Fe2TiO4 (Fd-3m): theory against experiment

Band gap: calculated: r2SCAN 0.00 eV; HSE06 2.80 eV; PBE 0.00 eV; LDA 0.00 eV; WC 0.00 eV; PBEsol 0.00 eV; optB88-vdW 0.00 eV; r2SCAN+rVV10 0.00 eV | experiment: 2.2 eV; 2.12 eV
Longitudinal speed of sound: calculated: PET-OMat-S (machine-learned potential) 6.614 km/s; PBEsol 7.223 km/s | experiment: 5.68 km/s (spinel, polycrystal)
Lattice constant a: calculated: PBE 8.524 Å; r2SCAN 8.453 Å; PBEsol 8.394 Å | experiment: 8.53 Å (ulvospinel); 8.521 Å (spinel); 8.5 Å (spinel); 8.534 Å (ulvöspinel, inverse spinel, 298 K)